Simulation summary

formula  symmetry  system  theory  result  measured
CdAl2SiP4  I-42m  temperature: 300  DFT (r2SCAN)  c-axis lattice thermal conductivity at 300 K from the Boltzmann transport equation with r2SCAN 21.71 W/m·K  -
Al(SeO4)F  C2/c  -  DFT (r2SCAN)  electron effective mass 0.58 m_0  -
LaPSe₃  P2₁/m  -  r2SCANh  volume 24.9 Å³ per atom  -
Hg3TeSe2  Cc  -  r2SCAN+rVV10  shear modulus 13 GPa; Young's modulus E 35 GPa  -
MoRhSr₂O₆  I4/m  -  r2SCAN+U  D_calc 6.32 g/cm3; formation energy with respect to competing phases 52 meV atom⁻¹  -
SnTe  P2₁3  temperature: 300  DFT (r2SCAN)  maximum directional lattice thermal conductivity at 300 K from the Boltzmann transport equation with r2SCAN 0.42 W/m·K; lattice contribution to the thermal conductivity at 300 K (directional average, single isotope per element, r2SCAN + BTE) 0.43 W/m·K; relative weight of four-phonon processes in the scattering of heat-conducting phonons at 300 K (r2SCAN Boltzmann transport) 11.5 %; mean free path above which phonons carry half of the heat at 300 K (Boltzmann transport, r²SCAN) 21.4 nm; a-axis lattice thermal conductivity at 300 K (r2SCAN, phonon BTE) 0.42 W/m·K; phonon thermal conductivity along b at 300 K from r²SCAN Boltzmann transport calculations 0.42 W/m·K  SnTe (Fm-3m): thermal conductivity = 9.1 W/(m K) (300 K)
Ni₄TiZr₇  Imma  -  DFT (r2SCAN)  D_calc 7.06 g/cm3; cohesive energy Ec 5.49 eV per atom; DOS at EF 1.146 per eV per atom  -
Al2Ge2O7  P2/m  -  DFT (r2SCAN)  shear modulus 120 GPa; Young's modulus E 302 GPa  -
Cu6Mn13Ga5Te24  C222  (111) surface  r2SCAN+rVV10  E_surf 0.55 J/m²  -
Ga₄As₄H₄ICl₃  Pm  -  r2SCAN+rVV10  magnetization M 0.00 Bohr magnetons per atom  -
BeGeP2  I-42d  -  DFT (r2SCAN)  bulk modulus B0 91 GPa  -
TaB₂  R-3m  -  isotropic Eliashberg theory in r2SCAN  r2SCAN superconducting transition temperature from isotropic Eliashberg theory 3.3 K  -